crystal & space group & system & functional & remark & result \\
\hline
otherwise H-terminated Si(110) & - & reaction GeH3C4H9(g) → GeH2C4H9* + H* (dissociative adsorption) at two bonded surface atoms (bare Si and bare Si), cell cross-section 1.25 nm² parallel to the surface & transition-state theory on HSE06-D3(BJ)//r²SCAN+rVV10 & r2SCAN+rVV10 missed its lab check on barriers & log₁₀ of the first-order rate constant for reaction from the adsorbed state, in s⁻¹, at 400 °C 9.1; log₁₀ of the first-order rate constant for reaction from the adsorbed state, in s⁻¹, at 600 °C 10.0; log₁₀ of the first-order rate constant for reaction from the adsorbed state, in s⁻¹, at 800 °C 10.5; log₁₀ of the first-order rate constant for reaction from the adsorbed state, in s⁻¹, at 1000 °C 10.9 \\
gas-phase dissociation tBuCl → CH3CCl(CH2)CH3 + H & - & parent molecule: tert-butyl chloride & B2GP-PLYP-D3(BJ)//ωB97X-D3(BJ) & not checked against measurements & energy required to break the bond at T = 0 K 4.22 eV \\
amorphous Si$_2$N$_2$O surface model with NH$_2$, OH and NH groups at respective areal densities of 1.7, 3.4 and 3.4 nm⁻² & - & reaction O-H* + HfCp(NMe2)3 → O-Hf(NMe2)3* + CpH (HfCp(NMe2)3 = (cyclopentadienyl)tris(dimethylamido)hafnium), cell footprint 1.18 nm² & ωB97M-V//r²SCAN+rVV10 & not checked against measurements; its edge-sharing tetrahedra may be unusually reactive; one patch of a glass that a learned potential made; the slab has a lower form & ΔE$_{rxn}$ (separated reactants → separated products) -0.70 eV \\
isolated Ti atom on substrate-free 1H-MoSe$_2$ single layer with two side-by-side through-thickness Se divacancies & - & - & HSE06+rVV10 on r²SCAN+rVV10 geometries & the same calculation in r2SCAN+rVV10 missed its lab check & E$_{sheet}$ + E$_{free}$ atom − E$_{sheet}$+atom at the most stable site 5.36 eV; energy at the penetration transition state, referenced to the free atom -4.70 eV; lowest-energy-site energy with respect to an adatom on the pristine monolayer -3.50 eV; transition-state energy for passing through the sheet, relative to an adatom on the pristine sheet -2.84 eV \\
magnesium oxide MgO & - & Fe incorporated on the Mg sublattice, charge state +1, 5 unpaired electrons & r2SCAN meta-GGA & - & Fe off-site displacement Δr 0.00 Å \\
TiP-type HfP & No. 194 & - & rev-vdW-DF2 & not checked against measurements & E$_f$ (from solid Hf and black phosphorus) -1.33 eV per atom \\
amorphous phase of InGaZnO$_4$ (270 K/ps quench) & - & Zn atom (bonded to 4 O at 1.88 to 2.04 Å), quenched structure 8, no defects & r2SCAN meta-GGA & such values missed their lab check; a learned potential made the glass & C_Q(⁶⁷Zn) -16.2 MHz; asymmetry parameter of the nuclear quadrupole interaction 0.84 \\
anatase cell of 8 TiO$_2$ units with aluminum replacing 1 of the titanium atoms and 1 Li in the interstices & - & lowest-energy config. found, stress σ = 0, s.g. P222 & r²SCAN+rVV10 & not checked against measurements & average bond length at the Ti sites 1.948 Å; Ti effective coordination number 6; average bond length at the Al sites 1.905 Å; Al effective coordination number 6; average bond length at the Li sites 1.880 Å; Li effective coordination number 4 \\
gaseous RhCp⁺ & - & doublet, cation of: (cyclopentadienyl)rhodium & ωB97X-D3(BJ) & - & zero-point energy E$_{ZP}$ 2.269 eV \\
the gas-phase dissociative electron attachment e⁻ + SnFBr → SnF⁻ + Br & - & - & ωB97M-V//ωB97X-D3(BJ) & not checked against measurements & thermodynamic threshold (T = 0 K) 2.33 eV \\
thermal ALD of WSi2 on Si-terminated tetragonal WSi2(112) from W(CH3)6, then SiH4 & - & doses: 10 Pa for 2 s then 100 Pa for 10 s, with 5 s purges & a mean-field microkinetic model on RPBE//rev-vdW-DF2 (worse than guessing on published processes) & this model missed its lab check; growth from the precursor alone may be false; the model has no sink for the precursor's carbon, so any that stays limits growth; saturation is unsure, as dense layers rebuild the surface; no growth of WSi2, with solid C favoured; that may be false, as this functional puts deposition too far uphill; not yet steady & net areal density of Si atoms added per cycle at 400 °C 0.0076 atoms/nm²; net areal density of W atoms added per cycle at 400 °C 0.00 atoms/nm² \\
Rh(211) slab with a CH$_3$C adsorbate layer & - & 1.07 nm² of surface per periodic cell & optB88-vdW//rev-vdW-DF2 & the surface itself rearranges; a forced packing, past saturation & integral formation energy per adsorbate at 13.1 nm⁻², CH$_4$(g)/H$_2$(g) references 2.68 eV \\
Gd-substituted GaN in the layered hexagonal phase, kept flat, with Gd at 16.7% cation-site occupancy & - & in-plane lattice fixed to that of wurtzite (0001) at +3% biaxial strain, one Ga$_{40}$Gd$_8$N$_{48}$ special quasirandom structure & DFT (PBEsol) & not checked against measurements & relative energy (wurtzite film = 0) 312.7 meV per formula unit \\
amorphous In-Zn oxide (In:Zn = 1:1) & - & O atom (bonded to 2 In and 2 Zn; 3.23 Å from the defect) at an O vacancy (charge 0; the missing O was bonded to 3 In and 1 Zn; nearest metals Zn at 1.8 Å, In at 2.0 Å, In at 2.5 Å, In at 2.7 Å and Zn at 2.8 Å) & HSE06 on r²SCAN geometries & such values missed their lab check; a learned potential made the glass & NQCC C_Q for ¹⁷O -2.36 MHz \\
Mg-Hf co-doped wurtzite GaN with 8.33% Mg and 8.33% Hf on the cation sites & - & relaxed lattice parameters and positions (zero stress), one Ga$_{40}$Mg$_4$Hf$_4$N$_{48}$ SQS, no configurational averaging & DFT (PBEsol) & not checked against measurements & static k value perpendicular to the c-axis at fixed strain 10.48; ε$_{zz}$ (static, z ∥ c) at constant strain 12.68 \\
lone Nb atom on a substrate-free pristine 1T-ZrS$_2$ single layer & - & landing site, 48 atoms in the sheet supercell & r²SCAN+rVV10 & - & top filled electronic level, measured from the vacuum level on the side where the atom sits -5.40 eV; ε$_{LUMO}$ relative to E$_{vac}$ on the atom's side -5.01 eV \\